Computed values

With r2SCAN+rVV10//rev-vdW-DF2, we obtain for CH3CH2O adsorbed on Mo(110) precovered with 5.3 Br per nm² (1.12 nm² cell) (remark: the same calculation in rev-vdW-DF2 missed its lab check on clean surfaces; the layer rearranges into a higher form than its reference, and a lower one may exist) a ΔE<sub>form</sub> with CH<sub>4</sub>, H<sub>2</sub>O and H<sub>2</sub> gases as the energy reference of 0.26 eV and a change in adsorbate binding energy from the clean surface (positive = weakened, negative = strengthened) of 0.40 eV.
With r2SCAN on r2SCAN+rVV10 geometries, we obtain for a surface O atom (bonded to H and Si, and to Al of the adsorbate; donating an H bond to O; 0.1 Å below the adsorbate-free surface's top heavy atom) beside the adsorbed product of the step O-AlMe2* + H → O-AlMe(CH2)* + H2 (earlier: AlMe3 monomer binds at O-H and loses Me as CH4) on (101) face of alpha-cristobalite SiO<sub>2</sub> carrying 4.9 hydroxyls per square nanometre as single silanols (surface coverage 0.61 nm⁻²) (remark: the product may have lower forms) a ground-state q<sub>Bader</sub>(O) of -1.52 e and an atoms-in-molecules (AIM) charge on O with the core vacancy present and its charge counted of -0.94 e.
Calculations on an O vacancy (charge +1; the missing O was bonded to 2 In, 1 Ga and 1 Zn; nearest metals Ga at 1.9 Å, Zn at 2.0 Å, In at 2.2 Å, In at 2.3 Å and In at 3.7 Å) in amorphous InGaZnO<sub>4</sub> generated with a cooling rate of 270 K/ps with DFT (r2SCAN) (remark: not checked against measurements; a learned potential made the glass; it may ionize in a larger cell; this form is never the stable one in HSE06) yield a square root of the second central moment of the full EPR spectrum due to In, Ga and H hyperfine interactions of 177.3 mT, a standard deviation of the full EPR spectrum due to In, Ga and H hyperfine splittings excluding the largest-contributing nucleus of 91.4 mT and a fractional spin participation ratio in a supercell of approximately 170 atoms of 0.161.
Calculations on a C atom (bonded to 3 H and O; one of 3 alike) of intact adsorbed Si(nPr)(OMe)3 on surface-hydroxylated m-HfO<sub>2</sub>(-111) (2.3 OH_t and 2.3 OH_br per nm²) (surface coverage 0.76 nm⁻²) with r2SCAN ΔSCF on r2SCAN+rVV10 geometries (remark: not checked against measurements) yield a core-level C 1s binding-energy shift (relative to C bonded to 3 H and O in gaseous Si(nPr)(OMe)3) of -0.82 eV, an initial-state part of the C 1s shift (relative to C bonded to 3 H and O in gaseous Si(nPr)(OMe)3) of 0.42 eV and a final-state (screening) part of the C 1s shift (relative to C bonded to 3 H and O in gaseous Si(nPr)(OMe)3) of -1.24 eV.
Calculations on the reaction CpH* → (Cp)* + H* on Si-terminated MnP-type RhSi(011) (axes b < a < c) with optB88-vdW//rev-vdW-DF2 (remark: the same calculation in rev-vdW-DF2 missed its lab check) yield an energy barrier for the surface reaction from the adsorbed initial state of 1.15 eV and an apparent activation energy relative to the gas-phase reactant of -0.60 eV.
With DFT (PBEsol), we obtain for P21/c ZrO<sub>2</sub> co-doped with 6.25% Al and 3.12% Ce on the cation sublattice, charge-compensated by vacancies on 1.56% of O sites (no applied stress, one SQS realization with cell contents Zr<sub>29</sub>Al<sub>2</sub>CeO<sub>63</sub>) an average low-frequency dielectric constant at constant strain of 21.3, a minimum principal static dielectric constant (clamped, constant strain) of 18.2, an intermediate principal component of the static permittivity tensor (clamped) of 22.7 and a maximum principal value of the clamped static dielectric tensor (constant strain) of 23.2.
With transition-state theory on r2SCAN+rVV10, we obtain for the reaction RuCp2 → C10H9Ru* + H* (by C-H scission; RuCp2 = bis(cyclopentadienyl)ruthenium) at a full inhibitor layer of pyridine (bound by pyridine → pyridine*; 2.5 per nm²), less one molecule per cell, on Ru (0001), bare (surface cell area 1.57 nm², p = 10 Pa) (remark: not checked against measurements; assumes that the H is carried off; from a constrained structure, not a true saddle; with estimated vibrations) a log10(r<sub>net</sub> / s⁻¹) per site at 150 °C, competing reactions neglected of 4.2, a log10(r<sub>net</sub> / s⁻¹) per site at 250 °C, competing reactions neglected of 4.2 and a log10(r<sub>net</sub> / s⁻¹) per site at 350 °C, competing reactions neglected of 4.1.
With PBE0-D3(BJ)//ωB97X-D3(BJ), we obtain for the gas-phase dissociation GeBr4 → GeBr3 + Br (remark: not checked against measurements) a BDE at 0 K of 3.02 eV.
With ωB97M-V//ωB97X-D3(BJ), we obtain for gaseous MoO2Me (name: methyldioxomolybdenum) (remark: not checked against measurements; a ground state's spin is unsure) an EA (adiabatic) of 1.99 eV and a vertical electron detachment energy of the anion of 2.58 eV.
Calculations on the reaction [C5H7O2]* + Mo(NtBu)2(NMe2)2 → NMe2* + [C5H7O2]Mo(NtBu)2(NMe2)* (Mo(NtBu)2(NMe2)2 = bis(tert-butylimido)bis(dimethylamido)molybdenum) at a full inhibitor layer of acetylacetone (enol) (bound by Hacac + OH* → C5H7O2* + H2O; 3.6 per nm²), less one molecule per cell, on amorphous Al<sub>2</sub>O<sub>3</sub> with 7.2×10¹⁴ OH/cm² (surface cell area 1.11 nm²) with rev-vdW-DF2//r2SCAN+rVV10 (remark: not checked against measurements; one patch of a glass that a learned potential made; the slab has a lower form) yield a reaction energy to the adsorbed products, relative to the separated reactants of 0.77 eV.
With rev-vdW-DF2//r2SCAN+rVV10, we obtain for the reaction [C6H13S]* + MoCl5 → Cl* + [C6H13S]MoCl4 at a full inhibitor layer of hexanethiol (bound by HexSH → C6H13S* + ½ H2; 5.6 per nm²) on clean (100)-oriented TiN surface (surface cell area 1.78 nm²) (remark: not checked against measurements; a higher saddle may lie on the way; from a constrained structure, not a true saddle; the adsorbed precursor is ionized, so this holds only at about one per cell) a reaction barrier from the adsorbed state of 2.77 eV.
With hybrid DFT (HSE06), we obtain for phosphorus at an interstitial site in 2H-MoSe<sub>2</sub> (remark: a lower state may be missing; this method missed its lab check on levels) a zero-phonon energy for electron capture at a centre of charge 0 of 1.05 eV, a lattice reorganization energy λ (e⁻ capture, initial q = 0) of 0.09 eV, an avg. phonon energy (e⁻ capture at q = 0) of 30 meV, a lower-bound estimate of the Huang–Rhys parameter S for electron trapping in charge state 0 of 3.0, a classical electron capture barrier ΔE<sub>b</sub> (initial charge 0) of 2.49 eV and an emission peak energy for radiative electron capture in charge state 0 of 0.96 eV.